Simulation summary

Calculations on a two-dimensional (2D) nanosheet of 1T-PtSe2 (3 layers) with r²SCAN yield an ionization potential of 5.13 eV.